{"compound": "RuBeSi", "space_group": "Fdd2, orthorhombic", "system": "temperature: 300", "method": "r²SCAN", "lattice thermal conductivity along c at 300 K by the Boltzmann equation in r2SCAN [W/(m K)]": 20.67, "rise in the lattice thermal conductivity in r2SCAN at 300 K with one isotope of each element [%]": 6.5}
{"compound": "Cs2Hf3Ge3TeO16", "space_group": "Cm, monoclinic", "method": "r²SCANh", "calculated least direct gap [eV]": 5.32, "density [g/cm³]": 4.24}
{"compound": "NaCaGa4P4", "space_group": "P-3m1, trigonal", "method": "PBEsol", "shear modulus [GPa]": 36, "Young's modulus [GPa]": 90}
{"compound": "NiTeO3", "space_group": "Pnma, orthorhombic", "method": "r²SCAN+U", "density [g/cm³]": 6.63, "energy above competing phases [meV/atom]": 44}
{"compound": "BaCu", "space_group": "P6_3/mmc, hexagonal", "system": "spin-orbit: if heavy", "method": "r²SCAN", "phonon-limited resistivity at 300 K along the best direction in r2SCAN, with any correction for spin-orbit coupling [μΩ cm]": 31.49, "ratio of the highest to the lowest resistivity by direction in r2SCAN, with any correction for spin-orbit coupling": 1.06, "phonon-limited resistivity at 77 K by Ziman's formula in r2SCAN, with any correction for spin-orbit coupling [μΩ cm]": 6.84, "rise of the phonon-limited resistivity with temperature at 300 K in r2SCAN, with any correction for spin-orbit coupling [% per K]": 0.343, "Drude lifetime of the electrons at 300 K in r2SCAN, with any correction for spin-orbit coupling [fs]": 21.2, "plasma energy in r2SCAN [eV]": 2.68}
{"compound": "V2O5", "space_group": "C2/m, monoclinic", "method": "r²SCAN+rVV10", "energy of formation [eV per atom]": -2.46, "measured": "V2O5 (Pmmn): formation enthalpy = -370.6 kcal/mol, or -2.296 eV/atom (298.15 K)"}
{"compound": "Hg3ZnS4", "space_group": "P3121", "method": "HSE06", "calculated band gap [eV]": 1.37}
{"compound": "Bi3Fe2GaO9", "space_group": "Cc, monoclinic", "system": "(010) surface", "method": "r²SCAN+U", "remark": "perhaps lowered by a distortion", "surface energy [J/m²]": 1.05}
{"compound": "Zr5Pb2Te", "space_group": "Cmcm", "system": "(130) surface", "method": "r²SCAN+rVV10", "work function [eV]": 4.29}
{"compound": "Sc2O3", "space_group": "R-3c, rhombohedral", "system": "temperature: 300", "method": "r²SCAN", "lattice thermal conductivity in its best direction at 300 K by the Boltzmann equation in r2SCAN [W/(m K)]": 15.82, "mean lattice thermal conductivity with one isotope of each element at 300 K by the Boltzmann equation in r2SCAN [W/(m K)]": 15.78, "share of the heat-carrying phonons' scattering that is by four-phonon collisions at 300 K by the Boltzmann equation in r2SCAN [%]": 4.0, "free path beyond which half of the heat is carried at 300 K by the Boltzmann equation in r2SCAN [nm]": 51.7, "lattice thermal conductivity along a at 300 K by the Boltzmann equation in r2SCAN [W/(m K)]": 15.82, "lattice thermal conductivity along b at 300 K by the Boltzmann equation in r2SCAN [W/(m K)]": 15.82, "measured": "Sc2O3 (bixbyite, Ia-3): thermal conductivity = 17 W/(m K) (298 K)"}
{"compound": "PbBi12O20 sillenite", "system": "wavelength: 248, thickness: 2000, diameter: 50, bias: 3, gap: HSE06, bands: semilocal", "method": "AMSET (on r²SCAN's bands)", "mobility of electrons in the photodiode [cm²/(V s)]": 2.2, "mobility of holes in the photodiode [cm²/(V s)]": 7.7}
{"compound": "ordered Hg0.125Cd0.875Te", "space_group": "F-43m, cubic", "method": "r²SCAN+rVV10", "volume [Å³ per atom]": 34.6}
{"compound": "Mg24Bi8N7", "space_group": "Pm-3m, cubic", "method": "r²SCAN, with independent particles", "film's extinction coefficient k at 365 nm": 2.53, "film's refractive index n at 365 nm": 3.58}
{"compound": "WRe2C2", "space_group": "P6_3/mmc, hexagonal", "method": "r²SCAN", "shear modulus [GPa]": 282, "Young's modulus [GPa]": 690}
{"compound": "CuRhSe2S2", "space_group": "P2_1/c, monoclinic", "method": "r²SCAN", "net moment [μB per atom]": 0.00}
{"compound": "Cs2TlIBr2", "space_group": "P-3m1, trigonal", "method": "r²SCAN", "net moment [μB per atom]": 0.00}